Simulation summary

HSE06-D3(BJ)//r2SCAN+rVV10 predicts that the reaction [C5H9O2]* + Ru(EtCp)2 → EtCp* + [C5H9O2]Ru(EtCp) (Ru(EtCp)2 = bis(ethylcyclopentadienyl)ruthenium) at a full inhibitor layer of pivalic acid (bound by tBuCOOH + OH* → C5H9O2* + H2O; 2.8 per nm²) on amorphous SiO2 surface with an OH density of 4.1 nm⁻² (A = 1.45 nm² per cell) (remark: not checked against measurements; from a constrained structure, not a true saddle; one patch of a glass that a learned potential made; the slab has a lower form) has an ETS − E(separated reactants) of 4.33 eV and an Ea from the adsorbed state of 4.98 eV. HSE06-D3(BJ)//r2SCAN+rVV10 predicts that the reaction RuO4 → RuO4* (in which the surface's Si-N bond parts) at a full inhibitor layer of acetic acid (bound by AcOH + NH2* → C2H3O2* + NH3; 4.3 per nm²) on amorphous Si3N4 film surface with NH2 and NH site densities of 4.3 and 4.3 nm⁻², respectively (A = 1.16 nm² per cell) (remark: not checked against measurements; from a constrained structure, not a true saddle; its edge-sharing tetrahedra may be unusually reactive; its electronic state is in doubt; one patch of a glass that a learned potential made; the slab has a lower form) has an ETS − E(separated reactants) of 3.09 eV, an Ea from the adsorbed state of 3.75 eV and a transition-state destabilization by the inhibitor (positive if raised), inhibited minus uninhibited surface at their respective best sites of 2.54 eV. rev-vdW-DF2//r2SCAN+rVV10 gives the reaction [C6H5N]H* + Mo(NMe2)4 → [C6H5N]Mo(NMe2)3* + HNMe2 (Mo(NMe2)4 = tetrakis(dimethylamido)molybdenum) at a full inhibitor layer of aniline (bound by aniline → C6H6N* + ½ H2; 2.0 per nm²) on bare tungsten(110) (A = 1.48 nm² per cell) (remark: not checked against measurements) an ETS − E(separated reactants) of 0.33 eV, an Ea from the adsorbed state of 1.15 eV, an energy change of reaction from isolated reactants to adsorbed products of -1.03 eV and a ΔE_rxn (separated reactants → separated products) of -1.09 eV. optB88-vdW//r2SCAN+rVV10 gives the reaction SiH2(NEt2)2 → SiH(NEt2)2* + H* (SiH2(NEt2)2 = bis(diethylamino)silane) at a full inhibitor layer of (dimethylamino)trimethylsilane (bound by SiMe3(NMe2) → SiC5H14N* + ½ H2; 1.9 per nm²), less one molecule per cell, on bare ruthenium(0001) (A = 1.57 nm² per cell) (remark: not checked against measurements; the inhibitors move aside, over an unknown barrier) an ETS − E(separated reactants) of -3.39 eV, an Ea from the adsorbed state of 0.00 eV and an energy change of reaction from isolated reactants to adsorbed products of -3.48 eV. r2SCAN+rVV10 predicts that the reaction O-H* + WCl5 → O-WCl4* + HCl at a full inhibitor layer of acetic acid (bound by AcOH + OH* → C2H3O2* + H2O; 5.4 per nm²), less one molecule per cell, on amorphous Al2O3 surface with an OH density of 7.2 nm⁻² (A = 1.11 nm² per cell) (remark: not checked against measurements; from a constrained structure, not a true saddle; one patch of a glass that a learned potential made; the reference layer relaxed to a lower form; the slab has a lower form) has an ETS − E(separated reactants) of 1.48 eV, an Ea from the adsorbed state of 3.12 eV and a transition-state destabilization by the inhibitor (positive if raised), inhibited minus uninhibited surface at their respective best sites of 2.89 eV.